| Compound | System | Functional | Remark | d(Mo_mol···C_inh), shortest [Å] | Minimum O(molecule)–Ti(surface) distance [Å] | Height of the precursor's Mo relative to the undisturbed layer's topmost non-H atom [Å] | net Bader charge of the adsorbed molecule [e] |
|---|---|---|---|---|---|---|---|
| pristine (100) surface of TiN | MoO2Cl2 adsorbed on a full inhibitor layer of 3-hexyne (bound by hexyne → C6H9* + ½ H2; 2.8 per nm²), 1.78 nm² periodic slab model | r2SCAN+rVV10 | its electronic state is in doubt | 2.07 | 1.80 | -2.2 | -0.97 |